Calculated properties

We ran PBEsol on monoclinic Hg<sub>3</sub>Cd<sub>2</sub>Se<sub>2</sub>TeS<sub>2</sub> (#6) and found that its mixing energy relative to Cd<sub>2</sub>Hg<sub>3</sub>Se<sub>2</sub>Te<sub>3</sub> and Cd<sub>2</sub>Hg<sub>3</sub>Se<sub>2</sub>S<sub>3</sub> in the R3m structure is 15.99 meV/atom.